Simulation summary

| Formula | Space group | Method | Result |
|---|---|---|---|
| tetragonal potassium copper telluride KCuTe₂ | P4/nmm | DFT-r2SCAN | formation energy from the elements -0.57 eV atom⁻¹ |
| hexagonal cesium tin antimonide CsSnSb | P6₃mc | DFT-r2SCAN | V/N 41.8 Å^3/atom |
| cubic intermetallic Li₂HgIn | Fm-3m | linear response in PBEsol | EPC constant λ 0.63 |
| tetragonal intermetallic LiAg₂ | I4/mmm | DFT-r2SCAN | formation energy from the elements -0.10 eV atom⁻¹ |
| rhombohedral magnesium cobalt germanide MgCo₄Ge₃ | R3 | DFT-r2SCAN | V/N 12.4 Å^3/atom |
| tetragonal lithium palladium hydride Li₂PdH₄ | I4/mmm | DFT-r2SCAN | V/N 9.4 Å^3/atom |
| monoclinic rubidium aluminum titanium oxide RbAlTiO₄ | P2₁ | DFT-r2SCAN | theoretical minimum direct energy gap 5.04 eV |
| monoclinic NaRbSiO₃ | P2₁ | DFT-r2SCAN | maximum electromechanical coupling coefficient k_t² 2.8 %; maximum longitudinal piezoelectric strain coefficient 5.9 pC/N; maximum longitudinal piezoelectric constant e_33 0.40 C m⁻²; largest thin-film transverse piezoelectric coefficient e31,f 0.84 C m⁻²; maximum longitudinal piezoelectric voltage coefficient 86.1 mV m/N; largest ratio of the squared effective piezoelectric coefficient e31,f to the absolute permittivity 9.0 GPa |
| monoclinic rubidium lutetium fluoride Rb₃LuF₆ | C2/c | DFT-r2SCAN | high-frequency dielectric constant 2.07; frequency of the softest optical mode at the Brillouin-zone center -12 cm^-1; ω_max(Γ) with LO–TO splitting 484 cm^-1 |
| monoclinic palladium zirconium chloride PdZrCl₆ | C2/m | r2SCAN+rVV10 | V/N 25.2 Å^3/atom |
| monoclinic AlICl₆ | P2₁ | r2SCAN+D4 | formation energy from the elements -1.08 eV atom⁻¹ |
| hexagonal bismuth niobium selenide BiNbSe₂ | P-6m2 | r2SCAN+rVV10 | V/N 22.9 Å^3/atom |